Compound & Space group & Functional & Remark & Calculated band gap [eV] \\
\hline
Lu$_{5}$As$_{2}$O$_{10}$Cl & C2/m, No. 12 & HSE06 & - & 4.09 \\
CaAuBr$_{4}$ & P2$_{1}$/c, No. 14 & r²SCAN+rVV10 & - & 0.53 \\
Cs$_{3}$Tb$_{2}$TmS$_{6}$ & C2/m, No. 12 & HSE06 & 4f levels left out & 2.99 \\
CaPtTeO$_{6}$ & P$\bar{3}$1c, No. 163 & HSE06 & - & 4.19 \\